crystal	space group	system	theory	mean clamped-ion dielectric constant	n∞ (orientational average)
Te₂SeSO₈	Cm	+2% biaxial strain in the (010) plane	HLE16	3.963	1.991
KNaPbHgCl₆	R3	-	r²SCAN	3.488	1.868